Calculated properties

## Co(0001) (clean surface), ordered monolayer of the sulfonic acid C18H38O3S (R-SO3H → RSO3* + ½ H2, R = octadecyl), packing density 4.76 molecules/nm², 1 per supercell
r2SCAN+rVV10 on rev-vdW-DF2 geometries results
remark: not checked against measurements; uncertain by about 0.2 μB
FM slab spin moment difference, coated minus uncoated: 0.3 μB per molecule